Computed values

Task: estimate the r²SCAN result for MgLaYO4 [I4mm, #107].
Answer: calculated minimum direct band gap 3.327 eV

Task: estimate the PBEsol result for LaScNb2O8 [C2, #5] (on the lattice of LaYNb2O8).
Answer: calculated minimum direct band gap 3.233 eV

Task: estimate the PBE+D3(BJ) result for delafossite CuAlO2 [R-3m, #166].
Answer: calculated minimum direct band gap 2.580 eV

Q: What does LDA give for PbHgSSe [R3m, #160] (at 3 GPa)?
A: The calculated minimum direct band gap is 0.714 eV.

Task: estimate the HSE06@PBE result for ZnS [P63mc] (started as P63mc (form 1)).
Answer: calculated minimum direct band gap 3.411 eV
Experiment gives ZnS (zincblende, F-43m) a band gap of 3.54 eV (300 K, direct).

Q: What does GLLB-SC give for Cd6S5Se [Cm, #8] (+1% biaxial strain in the (001) plane)?
A: The calculated minimum direct band gap is 2.196 eV.

Q: What does r2SCAN+rVV10 give for GeSi2 [Cm, #8] (+1% uniaxial strain along [010])?
A: The calculated minimum direct band gap is 0.789 eV.

Task: estimate the GW (G₀W₀@PBE) result for wurtzite AlN [P63mc].
Answer: calculated minimum direct band gap 5.601 eV
Measurements on it find a band gap of 6.2 eV (wurtzite, 298 K).

Q: What does HSE06 give for Sr2ZrTiO6 [P4mm]?
A: The calculated minimum direct band gap is 4.181 eV.

Task: estimate the HSE06 result for ScZnAlO4 [R3m] (-1.2% biaxial strain in the (0001) plane).
Answer: calculated minimum direct band gap 5.101 eV

Q: What does B3LYP give for Lu2ScAlO6 [P4/mmm]?
A: The calculated minimum direct band gap is 4.555 eV.

Task: estimate the HSE06@PBE result for 4H-SiC [P63mc] (-0.5% uniaxial strain along [0001]).
Answer: calculated minimum direct band gap 4.431 eV
Experimentally, unstrained SiC (cubic, F-43m) has a smallest direct gap of 6.0 eV (300 K).